compound, space group, case, theory, result
orthorhombic ZrSnSe₄, "Imma, orthorhombic", "neutral Zr on the Sn site, 24 atoms per supercell, pure elements as reference", PET-OMat-S (machine-learned potential), energy of formation -3.08 eV
rutile chromium(IV) oxide, "P4₂/mnm, tetragonal", "Fe-on-Cr substitution, with 25% iron", r²SCAN, D(E) averaged from about 0.4 eV below to about 0.4 eV above EF 0.304 states/eV per atom; degree of spin polarisation around EF 54.75 %; total magnetization of the cell 7.993 Bohr magnetons; maximum local spin moment 2.168 Bohr magnetons
GeSiN2O, Cm, "neutral O interstitial, 30-atom cell", GGA-PBEsol, maximum host-atom displacement 0.513 Å
hexagonal BN (boron nitride), "P6̄m2, hexagonal", "2D sheet, 2-layer-thick film", rVV10, mean nearest-neighbor separation 1.453 Å; distance between the outermost atomic planes 3.357 Å; avg. interlayer spacing 3.356 Å